We ran PBEsol on GeSeS [I212121] and found that its average volume per atom is 25.1 Å3/atom.
When GePbCSn [R3m] is calculated with PET-OMAD-S (machine-learned potential), the formation energy per atom is 0.83 eV per atom.